Simulation summary

At the r2SCAN+rVV10 level, the band of the Si-O stretch of OH bonded to Hf and Si (one mode per cell) at the reacting site after the step O-Hf(OMe)3* → O-HfH(OMe)2* + H2C=O (earlier: Hf(OMe)4 monomer binds at O-H and loses OMe as MeOH) on SiO₂(101) (α-cristobalite, 4.9 single silanols/nm²) (cell area 1.6 nm²) (remark: such values missed their lab check in r2SCAN+rVV10; the product may have lower forms) shows a harmonic wavenumber of 829 cm-1 and a harmonic wavenumber with D in place of H of 842 cm-1.
According to r2SCAN+rVV10, the band of the skeletal bend at CH bonded to two C and Ru (the lower in wavenumber of 2 such; 2 modes per cell) at the reacting site after the step RuCp2 → Ru(C5H5)* + C5H5* on bare Mo(110) surface (cell area 1.1 nm²) (remark: such values missed their lab check in r2SCAN+rVV10; the product may have lower forms) has a harmonic wavenumber (intensity-weighted mean) of 586 cm-1 and a harmonic wavenumber with D in place of H of 518 cm-1.
According to DFT-r2SCAN, interstitial nitrogen paired with a boron-for-gallium substitution in wurtzite GaN (P6₃mc, no. 186) (charge +2, Cs symmetry, local vibrational mode: the 4th highest of 11) has a harmonic wavenumber of 935 cm-1 and a harmonic wavenumber (¹⁵N in place of ¹⁴N at the defect's N) of 917 cm-1.
According to HSE06 at r2SCAN's lattice, a tin-for-gallium substitution paired with an oxygen-for-arsenic substitution in cubic GaAs (charge 0, C3v symmetry, local vibrational mode: the only one, 2-fold degenerate) has a harmonic wavenumber (64-site cell, one k-point) of 407 cm-1.
According to rev-vdW-DF2, the band of the bend of OH bonded to Hf (one mode per cell) at the reacting site before the step O-H* + InMe3 → O-InMe2* + CH4 on HfO₂(1̄11) (monoclinic, hydroxylated, terminal OH 2.3/nm², bridging OH 2.3/nm²) (cell area 1.3 nm²) (remark: such values missed their lab check in r2SCAN+rVV10) has a harmonic wavenumber of 679 cm-1.
According to rev-vdW-DF2, the band of the scissor of NH2 bonded to Hf and Si (one mode per cell) at the reacting site after the step N-H* + Hf(NEtMe)4 → N-Hf(NEtMe)3* + HNEtMe on fully passivated Si(100)-2×1 with one NH₂ on each dimer atom along one side of the row and one H on each along the other (cell area 1.2 nm²) (remark: the product may have lower forms) has a harmonic wavenumber of 1524 cm-1.
At the DFT-PBEsol level, the band of the bend of OH bonded to Ga and In (the higher in wavenumber of 2 such; one mode per cell) at the reacting site after the step O-H* + O-Si(SiCl3)Cl2* → (O)2Si(SiCl3)Cl* + HCl (earlier: Si2Cl6 binds at O-H and loses Cl as HCl; SiCl3 = trichlorosilyl) on amorphous InGaZnO₄ with 6.9 OH/nm² (cell area 1.2 nm²) (remark: such values missed their lab check in r2SCAN+rVV10; one small patch, and a learned potential made the glass; another conformer than in r2SCAN+rVV10; the product may have lower forms) shows a harmonic wavenumber of 942 cm-1.
According to DFT-r2SCAN, a substitutional gallium dopant paired with a substitutional carbon dopant in diamond-cubic Ge (Fd3̄m, no. 227) (at the measured lattice, charge -1, C3v symmetry, local vibrational mode: the highest of 2, 2-fold degenerate) has a harmonic wavenumber of 522 cm-1, a harmonic wavenumber (64-site cell, one k-point) of 535 cm-1 and a harmonic wavenumber (¹³C in place of ¹²C at the defect's C) of 502 cm-1.
According to rev-vdW-DF2, the band of the scissor of CH2 bonded to C and N (mixed with the antisymmetric deformation of CH3 bonded to C; the lower in wavenumber of 2 such; one mode per cell) at the reacting site before the step N-Hf(NH2)(NEtMe)2* + NH3 → N-Hf(NH2)2(NEtMe)* + HNEtMe (earlier: Hf(NEtMe)4 binds at N-H and loses NEtMe as HNEtMe, then NH3 replaces the grafted group's NEtMe with NH2, releasing HNEtMe) on (0001) face of beta-Si₃N₄ carrying 6.0 NH₂ sites and 6.0 NH sites per nm² (cell area 1.5 nm²) (remark: such values missed their lab check in r2SCAN+rVV10) has a harmonic wavenumber of 1419 cm-1.
According to DFT-PBEsol, the band of the antisymmetric C-H stretch of CH3 bonded to Ir (2 modes per cell) at the reacting site after the step Pt(MeCp)Me3 → Pt(MeCp)Me2* + Me* on bare Ir(111) surface (cell area 1.0 nm²) (remark: such values missed their lab check in r2SCAN+rVV10; other bonds also changed, which the equation doesn't show; the product may have lower forms) has a harmonic wavenumber (intensity-weighted mean) of 3021 cm-1.
According to r2SCAN+rVV10, a gain peak (mostly the C-H stretch of CH3 bonded to N; the highest in wavenumber of 3 such) in the infrared difference spectrum (after less before, reacting groups only, field normal to the surface, 20 cm-1 line width) of the step SiMe3* → SiMe2* + Me* (earlier: SiMe3(NMe2) dissociates at its bond to NMe2) on bare Ru(0001) surface (cell area 1.0 nm²) (remark: such values missed their lab check in r2SCAN+rVV10; the product may have lower forms) has a harmonic wavenumber of 2985 cm-1.
At the DFT-PBEsol level, the band of the C-C stretch of CH3 bonded to C (mixed with the C-C stretch of C bonded to three C and Ru; the lower in wavenumber of 2 such; one mode per cell) at the reacting site after the step Ru(dmbd)(CO)3 → Ru(dmbd)(CO)2* + CO* (dmbd = 2,3-dimethylbutadiene) on bare W(110) (1.1 nm² cell) (remark: such values missed their lab check in r2SCAN+rVV10; the product may have lower forms) shows a harmonic wavenumber of 723 cm-1.
At the DFT-r2SCAN level, a silicon-for-gallium substitution paired with a nitrogen-for-phosphorus substitution in zinc-blende GaP (F4̄3m, no. 216) (charge 0, C3v symmetry, local vibrational mode: the highest of 2, shared by the defect's N and Si) shows a harmonic wavenumber of 557 cm-1, a harmonic wavenumber (64-site cell, one k-point) of 554 cm-1, a harmonic wavenumber (³⁰Si in place of ²⁸Si at the defect's Si) of 551 cm-1 and a harmonic wavenumber (¹⁵N in place of ¹⁴N at the defect's N) of 545 cm-1.
At the RPBE at r2SCAN's lattice level, a nitrogen-for-oxygen substitution paired with a boron-for-magnesium substitution in MgO (Fm3̄m, no. 225) (charge 0, Cs symmetry, local vibrational mode: the 2nd highest of 4) (remark: its lab check passed, but had no case like this) shows a harmonic wavenumber of 924 cm-1.
According to RPBE at r2SCAN's lattice, Al on Si's site next to Al on Si's site in Si2N2O (Cmc21) (charge 0, C1 symmetry, local vibrational mode: the highest of 2, mainly a stretch of N-Al, in a phonon gap) (remark: its lab check passed, but had no case like this) has a harmonic wavenumber of 823 cm-1.
According to rev-vdW-DF2, the band of the symmetric C-H stretch of CH3 bonded to N (one mode per cell) at the reacting site after the step SiMe3(NMe2) → SiMe3* + NMe2* on clean (1̄11) surface of ZrO₂ in the monoclinic phase (cell area 1.3 nm²) (remark: such values missed their lab check in r2SCAN+rVV10; the product may have lower forms) has a harmonic wavenumber of 2864 cm-1.